{"formula": "cubic Y2O3", "sg": "Ia-3", "case": "N on O's site next to N on O's site, charge +2, spin 1, about C2 symmetry", "xc": "r²SCAN on HSE06 geometries", "net spin on all the N atoms [electrons]": 1.69, "net spin on all the O atoms [electrons]": 0.11, "net spin on all the Y atoms [electrons]": 0.19}
{"formula": "ZrSiO4", "sg": "I4_1/amd, No. 141", "case": "N–Y defect pair (NO–YZr), 0 charge state, spin-1, near-Cs symmetry", "xc": "r²SCAN on HSE06 geometries", "net spin on all the N atoms [electrons]": 1.64, "net spin on all the O atoms [electrons]": 0.38, "net spin on all the Si atoms [electrons]": -0.01, "net spin on all the Y atoms [electrons]": 0.01, "net spin on all the Zr atoms [electrons]": -0.02}